Simulation summary

| Formula | Space group | Case | Method | net magnetization [μ_B/atom] |
|---|---|---|---|---|
| PdNi₂In | P4/mmm | (001)-plane biaxial strain: +2%, cell clamped out of plane | r²SCAN | 0.21 |